Task: estimate the r²SCAN result for Al6N5As in R3.
Answer: electron band mass 0.26 m_e

Task: estimate the HISS result for Pt4GeTe5 in R-3m (+1.2% biaxial strain in the (11-20) plane).
Answer: theoretical electronic band gap 0.00 eV

Q: What does MACE-MPA-0+D3(BJ) (machine-learned potential) give for Ge6H22N2O6P2 in P21/c?
A: The shear modulus (VRH average) is 7.28 GPa, the Hill-averaged Young's modulus is 19.02 GPa and the Poisson's ratio from the Hill-averaged bulk and shear moduli is 0.306.

Q: What does r²SCAN give for Cu2NiSn in P4/nmm?
A: The electronic density of states near the Fermi level (within about 0.2 eV) is 0.430 states/eV per atom, the shear modulus (VRH average) is 41.63 GPa, the Hill-averaged Young's modulus is 114.0 GPa, the c11 is 199.4 GPa, the c12 is 96.30 GPa and the c13 is 137.8 GPa.

Task: estimate the rev-vdW-DF2 result for Zr4GeSSe9 in Cm.
Answer: electronic density of states near the Fermi level (within about 0.4 eV) 0.250 states/eV per atom

Task: estimate the GGA-PBEsol result for Mn2FeGa in P4/mmm.
Answer: ΔHf -0.05 eV per atom

Q: What does MS-B86bl give for Hf2ZrCr3N6 in P-62m (cell parameters taken from Hf2ZrMo3N6) (remark: doubtful: the average over energy may be far from the value at the Fermi level itself, and can even change the other way)?
A: The electronic density of states near the Fermi level (within about 0.4 eV) is 0.698 states/eV per atom.

Q: What does GW (G0W0@HSE06) give for In2TeSe in Fmmm (-0.75% biaxial strain in the (010) plane)?
A: The theoretical minimum vertical band gap is 0.538 eV.

Q: What does PBEsol+DMFT give for BaTi2AlO6 in Cm (+2% strain applied along the [001] axis)?
A: The largest screened d-shell local moment in the paramagnetic phase is 0.985 μ_B and the max. d-shell μ_inst is 1.380 μ_B.

Q: What does PET-OMat-S (machine-learned potential) give for WCo7 in Fm-3m (+2% equibiaxial strain in (001))?
A: The strain energy per atom is 6.654 meV atom⁻¹ and the mean in-plane normal stress in the tension-positive convention is 4.531 GPa.

Q: What does GGA-PBEsol give for Mg4Rh2PtAu in R-3m (+0.5% biaxial strain in the (0001) plane)?
A: The theoretical electronic band gap is 0.00 eV.

Task: estimate the WC result for Ba2IrRhBi2F2 in P-4m2.
Answer: electronic density of states near the Fermi level (within about 0.2 eV) 0.580 states/eV per atom

Q: What does mBEEF give for MnCo2Al4 in R-3m (remark: doubtful: it includes the strain energy of another functional's geometry)?
A: The ΔHf is -0.48 eV per atom.

Task: estimate the r2SCAN+rVV10 result for Sn2VS3Te3 in P3m1.
Answer: volume 26.0 A^3/atom

Q: What does r2SCAN+D4 give for La2Te2S in R-3m (+1.5% equibiaxial strain in (0001))?
A: The electron band mass is 0.68 m_e.

Task: estimate the SCAN result for Ta5Sn in Cmmm.
Answer: theoretical electronic band gap 0.00 eV